Simulation summary

SiO2(101) (α-cristobalite, 4.9 single silanols/nm²), band of the bend of OH bonded to Si (mixed with the Si-O stretch of OH bonded to Si; motion of the slab's own bonds; the higher in wavenumber of 2 such; 2 modes per cell) at the reacting site before the step O-SiMe3* + SiCl4 → O-SiCl3* + SiMe3Cl (earlier: SiMe3(NMe2) binds at O-H and loses NMe2 as HNMe2), 1.6 nm² surface cell
functional: HSE06-D3(BJ)
remark: such values missed their lab check in r2SCAN+rVV10
harmonic wavenumber (intensity-weighted mean): 978 cm-1